{"formula": "thermal ALD cycle MoO₂I₂ / purge / B₂H₆ / purge for Mo on Mo(110)", "case": "doses: 10 Pa for 2 s then 100 Pa for 10 s, with 5 s purges", "xc": "a mean-field microkinetic model on rev-vdW-DF2 (worse than guessing on published processes)", "remark": "this model missed its lab check; saturation is unsure, as dense layers rebuild the surface; no growth of Mo, with solid B favoured; that may be false, as this functional puts deposition too far uphill", "net Mo growth per cycle (300 °C) [atoms/nm²]": 0.00, "net Mo growth per cycle (400 °C) [atoms/nm²]": 0.00}
{"formula": "thermal ALD of Mo3Si on Si-terminated Mo3Si(110) from MoBr4, then SiCl4, then H2", "case": "doses: 10 Pa for 2 s then 100 Pa for 10 s then 100 Pa for 10 s, with 5 s purges", "xc": "a mean-field microkinetic model on rev-vdW-DF2 (worse than guessing on published processes)", "remark": "this model missed its lab check; growth from the precursor alone may be false; self-limited growth; the amount may depend on the film's assumed reach", "net Mo growth per cycle (200 °C) [atoms/nm²]": 1.9, "net Si growth per cycle (200 °C) [atoms/nm²]": 0.38}
{"formula": "thermal ABC-type ALD of MoSi₂ (A = MoO₂Cl₂, B = SiH₄, C = H₂) on Si-terminated tetragonal MoSi₂(112)", "case": "doses: 10 Pa for 2 s then 100 Pa for 10 s then 100 Pa for 10 s, with 5 s purges", "xc": "a mean-field microkinetic model on optB88-vdW//rev-vdW-DF2 (worse than guessing on published processes)", "remark": "this model missed its lab check; some by-products' volatility is assumed; saturation is unsure, as dense layers rebuild the surface; no growth of MoSi2, with solid SiO2 favoured; that may be false, as this functional puts deposition too far uphill; not yet steady", "net Mo growth per cycle (100 °C) [atoms/nm²]": 0.00, "net Si growth per cycle (100 °C) [atoms/nm²]": 0.00, "net Mo growth per cycle (200 °C) [atoms/nm²]": 0.00, "net Si growth per cycle (200 °C) [atoms/nm²]": 0.11}